Computed values

orthorhombic Ga2AlN3 (Cmc21), (310) surface plane; r2SCAN+rVV10; surface energy σ 2.26 J/m²
Y5Se4S (I4/mmm); r2SCAN+rVV10; shear modulus of elasticity 36 GPa; E 95 GPa